Simulation summary

## an O vacancy near the interface of amorphous HfO2 on amorphous InGa3Zn2O8, 3.4 Å into the amorphous HfO2 from interface 1, at a site bonded to 4 Hf
TASK results
remark: one site in one model; shallow levels aren't counted; a lower structure may be missing
only stable charge state within the gap of amorphous InGa3Zn2O8: 2 e